DFT results

| compound | case | theory | remark | result |
|---|---|---|---|---|
| a-SiO2 with an OH site density of 4.1 sites/nm² | reaction [C2H3O2]* + Hf(OtBu)4 → OtBu* + [C2H3O2]Hf(OtBu)3 (Hf(OtBu)4 = tetrakis(tert-butoxo)hafnium) at a full inhibitor layer of acetic acid (bound by AcOH + OH* → C2H3O2* + H2O; 3.4 per nm²), less one molecule per cell,, 1.45 nm² supercell | ωB97M-V//r2SCAN+rVV10 | not checked against measurements; one patch of a glass that a learned potential made; the slab has a lower form | ΔE‡ relative to the separated reactants -0.52 eV; activation energy from the adsorbed state 0.70 eV; reaction energy with the products still adsorbed, referenced to the separated reactants -0.64 eV; ΔE_rxn (separated reactants → separated products) -0.58 eV |
| clean (0001) facet of Ru | reaction [C6H15O3Si]* + RuCp2 → C5H5* + [C6H15O3Si]Ru(C5H5)* (RuCp2 = bis(cyclopentadienyl)ruthenium) at a full inhibitor layer of trimethoxy(propyl)silane (bound by Si(nPr)(OMe)3 → SiC6H15O3* + ½ H2; 1.9 per nm²), 1.57 nm² supercell | optB88-vdW//r2SCAN+rVV10 | not checked against measurements; a structure isn't fully relaxed; from a constrained structure, not a true saddle | ΔE‡ relative to the separated reactants 3.73 eV; activation energy from the adsorbed state 4.59 eV |